DFT results

RPBE at r2SCAN's lattice gives the point defect O_P in zinc-blende indium phosphide (F-43m) (Td configuration in charge state +1) a mean distance from O to 4 In neighbours (for the defect's O, 64-site cell, one k-point) of 2.378 Å.